First-principles data

compound  space group  case  method  remark  result
Ga₆AlN₇  Cm  neutral native N interstitial, 28-atom cell  DFT-PBEsol  -  total magnetic moment per cell 1 μ_B; largest local magnetic moment (spin contribution) 0.338 μ_B
KAgO₂  Pmmm  neutral Ag vacancy defect, 32-atom cell  DFT-r2SCAN  -  total magnetic moment per cell 3 μ_B; largest local magnetic moment (spin contribution) 0.681 μ_B
CuBC₄N₄ (copper(I) tetracyanoborate)  P4̄3m  Ga on the C site, 1 in 16  DFT-r2SCAN  -  total magnetic moment per cell 1 μ_B; largest local magnetic moment (spin contribution) 0.410 μ_B
FeSO₄ (ferrous sulfate)  Pnma  Ga on the Fe site, 1 in 8  DFT-r2SCAN  -  total magnetic moment per cell 27 μ_B; largest local magnetic moment (spin contribution) 3.464 μ_B
MgCN₂ (magnesium cyanamide)  R3̄m  Mn on the Mg site, 1 in 8  rVV10+U  -  total magnetic moment per cell 5.001 μ_B; largest local magnetic moment (spin contribution) 4.552 μ_B
Li2BaTiO4  I-42m  neutral Ti vacancy, 32-atom cell  DFT-PBEsol  -  total magnetic moment per cell 4 μ_B; largest local magnetic moment (spin contribution) 0.664 μ_B
BiAlO₃  P4mm  Hg on the Al site, 1 in 8  DFT-r2SCAN  doubtful: the moment doesn't fit the electron count, so bands are partly filled on this k-mesh  total magnetic moment per cell 0.627 μ_B; largest local magnetic moment (spin contribution) 0.059 μ_B
Ni2SiO4  Fd-3m  Ir substituting for Si, 1 in 4  r2SCAN+rVV10  -  total magnetic moment per cell 15 μ_B; largest local magnetic moment (spin contribution) 1.617 μ_B
Cu3VS2Te2  Cmm2  Zn substituting for Cu (site 2 of 2), 1 in 12  DFT-PBEsol  -  total magnetic moment per cell 1 μ_B; largest local magnetic moment (spin contribution) 0.482 μ_B
Sn2TiO4  P42/mbc  Br substituting for O (next to 1 Sn and 2 Ti), 1 in 16  DFT-r2SCAN  -  total magnetic moment per cell 1 μ_B; largest local magnetic moment (spin contribution) 0.358 μ_B
Cu₂SiS₃  Cmc2₁  Zn on the Cu site, 1 in 12  DFT-PBEsol  doubtful  total magnetic moment per cell 0.445 μ_B; largest local magnetic moment (spin contribution) 0.033 μ_B
rhombohedral Ba₂BiTaO₆  -  Mg on the Bi site, 1 in 4  DFT-r2SCAN  doubtful  total magnetic moment per cell 0.407 μ_B; largest local magnetic moment (spin contribution) 0.021 μ_B
MgAu₂O₄  C2/c  neutral Au-on-Mg antisite, 28-atom cell  optB88-vdW  -  total magnetic moment per cell 0.999 μ_B; largest local magnetic moment (spin contribution) 0.416 μ_B
Ta₃S₅  P1  Cl on the S site (site 10 of 10), 10% Cl  DFT-PBEsol  doubtful  total magnetic moment per cell 0.000 μ_B; largest local magnetic moment (spin contribution) 0.000 μ_B
2H-silicon carbide  -  Pd on the Si site, 1 in 24  DFT (LDA)  -  total magnetic moment per cell 2 μ_B; largest local magnetic moment (spin contribution) 0.534 μ_B
VPt₃Se₅Te₃  P3m1  Bi on the Pt site (site 3 of 3), 1 in 9  HSE06+D3(BJ)  -  total magnetic moment per cell 6.023 μ_B; largest local magnetic moment (spin contribution) 1.950 μ_B
BiN₉  P1̄  C on the N site (site 1 of 9), 1 in 36  mBEEF  -  total magnetic moment per cell 1 μ_B; largest local magnetic moment (spin contribution) 0.392 μ_B
MnS₂ (manganese disulfide)  -  As on the S site in a sheet, 1 in 24  TM  doubtful: the moment doesn't fit the electron count, so bands are partly filled on this k-mesh  total magnetic moment per cell 35.25 μ_B; largest local magnetic moment (spin contribution) 2.975 μ_B
BaBr2F8  I-4  neutral Br vacancy, 44-atom cell  DFT-r2SCAN  -  total magnetic moment per cell 3 μ_B; largest local magnetic moment (spin contribution) 0.604 μ_B
FeVO₄ (iron vanadate)  I4̄m2  neutral Fe-on-vanadium antisite, 24-atom cell  DFT-PBEsol  -  total magnetic moment per cell 2.998 μ_B; largest local magnetic moment (spin contribution) 3.350 μ_B
Cd2Zn2Se3Te  Pm  Tl substituting for Cd (next to 4 Se), 12.5% Tl  DFT (LDA)  -  total magnetic moment per cell 0.926 μ_B; largest local magnetic moment (spin contribution) 0.200 μ_B
InGa6N7  R3  C substituting for N (site 1 of 3), 1 in 14  DFT (LDA)  doubtful: the moment doesn't fit the electron count, so bands are partly filled on this k-mesh  total magnetic moment per cell 0.784 μ_B; largest local magnetic moment (spin contribution) 0.110 μ_B
In2Ge2O7  Fd-3m  Re substituting for Ge, 1 in 8  DFT-r2SCAN  -  total magnetic moment per cell 3 μ_B
powellite (calcium molybdate)  -  Ti on the Mo site, 1 in 8  DFT-r2SCAN  -  total magnetic moment per cell 2.001 μ_B; largest local magnetic moment (spin contribution) 0.358 μ_B
K₂AcLaS₄  P2/m  Zr on the La site, 1 in 4  r2SCAN+rVV10  -  total magnetic moment per cell 1 μ_B; largest local magnetic moment (spin contribution) 0.480 μ_B
Ti2Cu3Al  P63/mmc  neutral Al vacancy, 36-atom cell  DFT-HSE06  doubtful  total magnetic moment per cell 21.24 μ_B
wurtz-stannite Cu₂HgSiS₄  -  Cr on the Si site, 1 in 4  r2SCAN+rVV10  -  total magnetic moment per cell 2 μ_B; largest local magnetic moment (spin contribution) 2.219 μ_B
NpOSe  P4/nmm  P on the Se site, 1 in 8  DFT-PBEsol  -  total magnetic moment per cell 23.05 μ_B; largest local magnetic moment (spin contribution) 2.670 μ_B
RbK₂Bi  Fm3̄m  Sr on the Rb site, 1 in 8  PBEsol+D3  doubtful  total magnetic moment per cell 0.000 μ_B; largest local magnetic moment (spin contribution) 0.000 μ_B
ZnIrF₆  R3̄  Sb on the Ir site, 1 in 4  r2SCAN+rVV10  -  total magnetic moment per cell 2 μ_B; largest local magnetic moment (spin contribution) 0.399 μ_B
Hg₃SSeTe  Imm2  As on the S site, 1 in 5  DFT-HSE06  doubtful  total magnetic moment per cell 0.500 μ_B; largest local magnetic moment (spin contribution) 0.116 μ_B
AgCrTiS4  I212121  As substituting for S (next to 1 Ag, 2 Cr and 1 Ti), 1 in 16  DFT-PBEsol  -  total magnetic moment per cell 10.91 μ_B; largest local magnetic moment (spin contribution) 2.623 μ_B